## Sr6YSc(BO3)6 in R-3, holes
HSE06+SOC results
remark: The holes are so heavy that they may hop rather than move in bands, which the calculation assumes
highest power factor normalised by the relaxation time at 300 K: 8.8 ×10¹⁰ W/(m K² s)
highest power factor normalised by the relaxation time at 600 K: 8.6 ×10¹⁰ W/(m K² s)
highest power factor normalised by the relaxation time at 900 K: 7.9 ×10¹⁰ W/(m K² s)

## In3AsSe3 in Cm, electrons
HSE06+SOC results
highest power factor normalised by the relaxation time at 300 K: 1.4 ×10¹⁰ W/(m K² s)
highest power factor normalised by the relaxation time at 600 K: 3.7 ×10¹⁰ W/(m K² s)
highest power factor normalised by the relaxation time at 900 K: 6.7 ×10¹⁰ W/(m K² s)